{"compound": "barium cyanate", "space_group": "R3̄c, #167", "method": "DFT (r2SCAN)", "highest lattice vibrational frequency [cm^-1]": 1568, "frequency of the uppermost LO branch as q → 0 [cm^-1]": 1568, "first moment of the normalized phonon density of states [cm^-1]": 635, "Θ_D from the first moment of the phonon DOS [K]": 1218, "widest phononic band gap [cm^-1]": 164, "vibrational zero-point energy [meV/atom]": 118.1}
{"compound": "Mn2PtS6", "space_group": "C2/m", "method": "r2SCAN+rVV10", "highest lattice vibrational frequency [cm^-1]": 380, "first moment of the normalized phonon density of states [cm^-1]": 248, "Θ_D from the first moment of the phonon DOS [K]": 475, "widest phononic band gap [cm^-1]": 32, "vibrational zero-point energy [meV/atom]": 46.1, "c_V(298 K) [J/(g K)]": 0.396}
{"compound": "La3MnFeS7", "space_group": "P63", "method": "DFT (r2SCAN)", "highest lattice vibrational frequency [cm^-1]": 387, "frequency of the uppermost LO branch as q → 0 [cm^-1]": 387, "first moment of the normalized phonon density of states [cm^-1]": 184, "Θ_D from the first moment of the phonon DOS [K]": 352, "widest phononic band gap [cm^-1]": 46, "vibrational zero-point energy [meV/atom]": 34.1}
{"compound": "fluorite-type PtSn2", "space_group": "Fm-3m", "method": "DFT (r2SCAN)", "highest lattice vibrational frequency [cm^-1]": 181, "first moment of the normalized phonon density of states [cm^-1]": 111, "Θ_D from the first moment of the phonon DOS [K]": 213, "widest phononic band gap [cm^-1]": 0, "vibrational zero-point energy [meV/atom]": 20.6, "c_V(298 K) [J/(g K)]": 0.168}